Calculated properties

Si(110) surface with its remaining dangling bonds terminated by H, reaction GeH3Cl(g) → GeH3* + Cl* (dissociative adsorption) at two bonded surface atoms (bare Si and bare Si), 1.25 nm² cell / HSE06-D3(BJ)//r2SCAN+rVV10 with a CCSD(T) cluster correction (remark: not checked against measurements) / adsorption energy before reaction (negative if bound) -0.54 eV / reaction energy from separated reactants to product -2.88 eV
amorphous SiO₂ slab with an areal density of 4.1 OH per nm², etch step (*O)3SiF + HF(g) → (*O)2SiF2 + *OH (HF breaking the Si-O back bond, with a neighbouring group of the surface as the proton's relay), at a site where one Si atom starts bonded to F at 1.59, O at 1.60, O at 1.63, O at 1.63 Å, 1.45 nm² cell / ωB97M-V//r2SCAN+rVV10 with a CCSD(T) cluster correction (remark: not checked against measurements; one patch of a glass that a learned potential made; one site of one small amorphous model; the reference surface relaxed to a lower form; the surface is metastable, as it has a lower form) / adsorption energy before reaction (negative if bound) -0.61 eV / reaction energy relative to the separated reactants -1.44 eV